First-principles data

formula & symmetry & functional & result \\
\hline
C₅H₉FN₂O₃ & No. 19 & DFT-HSE06 & calculated smallest direct band-gap energy Eg,dir 6.31 eV; bandgap calculated with spin–orbit coupling (SOC) 6.31 eV \\
Cs₂CdH₂Br₆ & No. 12 & r²SCAN+rVV10 & electron effective mass along [010] 0.32 m₀; electron effective mass at 12° from the c axis 0.43 m₀; me* at 12° from the (100) plane normal 0.49 m₀ \\
Sc₆AgZn₅ & No. 65 & DFT-r2SCAN & D(EF) 0.73 per eV per atom \\
Ni₂Au₂In & No. 74 & DFT-r2SCAN & partial DOS of Ni 3d states at EF per eV and Ni atom 0.70; partial DOS of Au 5d states at EF per eV and Au atom 0.10; partial DOS of In 5s states at EF per eV and In atom 0.079; partial DOS of In 5p states at EF per eV and In atom 0.32 \\
RbCdBrCl2 & P4/mmm & r²SCAN+rVV10 shifted to the HSE06 gap & ordinary-ray index of refraction at a wavelength of 589 nm 1.82; index of refraction along c at a wavelength of 589 nm 1.87 \\
TiNbFe₄ & No. 216 & DFT-r2SCAN & bulk modulus K 158 GPa \\
Hf₆C & No. 162 & DFT-r2SCAN & volume per atom 20.2 Å³/atom \\
Ba₂Ag₃In₅ & No. 72 & DFT-r2SCAN & partial DOS of Ba 5d states at EF per eV and Ba atom 0.64; partial DOS of Ag 4d states at EF per eV and Ag atom 0.061; partial DOS of In 5s states at EF per eV and In atom 0.055; partial DOS of In 5p states at EF per eV and In atom 0.57 \\
Rb2YNp3O12 & P-1 & r²SCAN+U & volume per atom 19.1 Å³/atom \\
Cu₄Zn₅Al & No. 12 & DFT-r2SCAN & minimum copper–aluminum bond distance d_min 2.49 Å; minimum copper–zinc bond distance d_min 2.50 Å \\
hcp palladium & No. 194 & DFT-r2SCAN & net magnetization 0.42 μB per atom \\
TiTa6W2 & C2/m & DFT-r2SCAN & interband contribution to ε2 at 3 eV 17; interband contribution to ε2 at 5 eV 18 \\
Ca₂Si₅N₈ & No. 9 & DFT-r2SCAN & C11 328 GPa; C12 128 GPa; C13 105 GPa; C22 321 GPa; C23 99.8 GPa; C33 276 GPa \\
BaSi(BO₃)₂ & No. 148 & DFT-r2SCAN & zz component of the Ba electric-field-gradient tensor in its principal axis system -9.61 ×10²¹ V/m²; quadrupole asymmetry parameter for barium 0.00; modulus of the barium nuclear quadrupole coupling e²Qq/h 54.8 MHz; max. NQR freq. (Ba) 27.4 MHz; zz component of the Si electric-field-gradient tensor in its principal axis system 0.52 ×10²¹ V/m²; quadrupole asymmetry parameter for silicon 0.00 \\
PtAsO4 & I41md & DFT-HSE06 & calculated electronic band gap 0.00 eV \\
Sc₃HfNi₂ & No. 26 & DFT-r2SCAN & zz component of the Hf electric-field-gradient tensor in its principal axis system -7.42 ×10²¹ V/m²; quadrupole asymmetry parameter for hafnium 0.77; modulus of the hafnium nuclear quadrupole coupling e²Qq/h 604 MHz; max. NQR freq. (Hf) 121 MHz \\
Ni₅Cu₂SiB₂ & No. 127 & DFT-r2SCAN & zz component of the Cu electric-field-gradient tensor in its principal axis system -1.18 ×10²¹ V/m²; quadrupole asymmetry parameter for copper 0.17; modulus of the copper nuclear quadrupole coupling e²Qq/h 6.25 MHz; max. NQR freq. (Cu) 3.14 MHz; zz component of the Si electric-field-gradient tensor in its principal axis system 2.41 ×10²¹ V/m²; quadrupole asymmetry parameter for silicon 0.00 \\
CsNaGa₂Cl₈ & No. 148 & r²SCAN+rVV10 & E_f -1.78 eV atom⁻¹ \\
fluorite thoria & - & DFT-r2SCAN & conduction-band density-of-states effective mass 13 m₀; conduction band effective density of states Nc at 300 K 1.1e+21 per cm³; energy separation between the two lowest conduction bands 1.13 eV; hole effective mass mp* 1.3 m₀; DOS effective mass m*_DOS (holes) 7.0 m₀; NV (300 K) 4.6e+20 per cm³ \\
HfMo₄ & No. 12 & DFT-r2SCAN & worst-axis resistivity scaling figure of merit ρ0 × λ 11.4 ×10⁻¹⁶ Ω m² \\
TiCu₇Al₅ & No. 44 & DFT-r2SCAN & dNN(Cu–Cu) 2.42 Å; minimum copper–aluminum bond distance d_min 2.47 Å; minimum titanium–aluminum bond distance d_min 2.82 Å \\
NbNi₂Pt₆ & No. 12 & DFT-r2SCAN & D(EF) 0.68 per eV per atom \\
η-Nb₃Fe₃N & - & DFT-r2SCAN & magnetic polarization J 0.87 T; spin polarization of the density of states at the Fermi level 89 % \\
Ag₂Sc₂TiS₆ & No. 162 & DFT-r2SCAN & C11 138 GPa; C12 47.9 GPa; C13 36.6 GPa; C33 103 GPa; C44 6.7 GPa; C15 -5.2 GPa \\